Q: What does HSE12s give for MgRh5 (#155) ((0001) in-plane biaxial strain of -2.4%)?
A: The theoretical energy gap is 0.00 eV.

Task: estimate the SevenNet-l3i5 (machine-learned potential) result for SrGeSeO6 (#149).
Answer: volume per atom 13.1 Å3/atom

Q: What does DFT-LDA give for NbNi6Cd (#123)?
A: The ΔHf is -0.18 eV/atom.

Task: estimate the DFT (PBEsol) result for Zn5In2S8 (#119).
Answer: average electronic part of the relative permittivity 6.378, direction-averaged n(0) 2.526 and ne − no -0.001